DFT results

DD-r2SCAN run on diamond cubic Si [Fd-3m], interstitial C next to interstitial H, net spin 0 μB at charge +1 and 1 μB at charge 0 finished: (0/+) CTL above the VBM = 0.51 eV, (0/+) CTL below the CBM = 0.64 eV
DD-RSH-CAM run on AlN, C_N (remark: a charge may not be stable; this method missed its lab check) finished: (3+/4+) CTL above the VBM = 0.81 eV, (3+/4+) CTL below the CBM = 5.58 eV
G0W0 from r2SCAN + r2SCAN relaxation energies run on alpha-Ga2O3 [R-3c, #167], Si_O (remark: an unsure finite-size correction; the host's gap may be too narrow; not converged with the cell's size; not checked against measurements) finished: (4+/6+) CTL above the VBM = 2.63 eV, (2+/4+) CTL above the VBM = 3.91 eV
DD-r2SCAN run on c-BN, Co_B, ground-state configuration in each charge state (remark: the spin is unsure; not checked against measurements) finished: (0/+) CTL above the VBM = 1.28 eV, pressure coefficient of ε(+1/0) − EV = 6 meV/GPa, pressure coefficient of EC − ε(+1/0) = -2 meV/GPa
DD-RSH-CAM run on ZnInGaO4 [R3m, #160], Mg_Ga (remark: a lower state may be missing; the carriers may be the host's own; a charge may not be stable; the host's gap may be too wide; this method missed its lab check) finished: (0/+) CTL above the VBM = 1.31 eV, (0/+) CTL below the CBM = 3.16 eV
DFT-HSE06 run on zinc-blende SiGe [F-43m, #216], Y_Si, atomically ordered alloy, global-minimum geometry for each charge state q (remark: not checked against measurements) finished: (-/0) CTL above the VBM = 0.33 eV, pressure coefficient of ε(0/-1) − EV = -24 meV/GPa, pressure coefficient of EC − ε(0/-1) = 6 meV/GPa
r2SCAN with HSE06 band edges run on Al7BN8 [Cm, #8], Sb_B, alloy with ordered site occupancies (remark: a charge may not be stable; the host's gap may be too narrow) finished: (+/2+) CTL above the VBM = 2.69 eV, (+/2+) CTL below the CBM = 2.40 eV, (0/+) CTL above the VBM = 2.74 eV, (0/+) CTL below the CBM = 2.34 eV
r2SCAN with HSE06 band edges + a polaron self-interaction correction run on α-Al2O3 [R-3c], Y on Al's site (remark: less sure for a partly filled d or f shell; the host's gap may be too narrow) finished: (0/+) CTL above the VBM = 1.20 eV, (0/+) CTL below the CBM = 6.91 eV
DFT-HSE06 run on (W_MoV_Te) pair in suspended monolayer 2H-MoTe2 (remark: such values missed their lab check) finished: (-/0) CTL above the VBM = 1.10 eV, (-/0) CTL below the CBM = 0.47 eV, Fermi-level position of the 0/-1 charge-state transition, with the vacuum level as zero = -4.12 eV
DFT-r2SCAN run on bixbyite Y2O3, V_Y–N_O complex, ground-state configuration in each charge state (remark: its two charges lie on unlike sites or axes; not checked against measurements) finished: (0/+) CTL above the VBM = 1.59 eV, pressure coefficient of ε(+1/0) − EV = 27 meV/GPa, pressure coefficient of EC − ε(+1/0) = 0 meV/GPa
DD-r2SCAN run on hafnon (HfSiO4), Al_Si, M_tot = 1 μ_B at q = 0, M_tot = 0 μ_B at q = -1 (remark: the same atoms are lower as another defect) finished: (-/0) CTL above the VBM = 1.45 eV, (-/0) CTL below the CBM = 7.14 eV
DFT-HSE06 run on ferroelectric orthorhombic HfO2, Ir_Hf (remark: spin-orbit coupling matters here, and is left out; less sure for a partly filled d or f shell; the host's gap may be too narrow) finished: (3-/-) CTL above the VBM = 4.17 eV, (3-/-) CTL below the CBM = 1.90 eV